DFT results

We ran r2SCAN on Ce substituting for Hf in HfO4Zr (P21) (ordered phase of the alloy) and found that its unpaired electrons (charge 0) is 0.0, its unpaired electrons (charge -1) is 1, its unpaired electrons (charge -2) is 0.0 and its unpaired electrons (charge -3) is 1.
We ran r2SCAN on Ag substituting for Mg in MgSe8Zn7 (F-43m) (ordered phase of the alloy) and found that its unpaired electrons (charge 0) is 1 and its unpaired electrons (charge -1) is 0.0.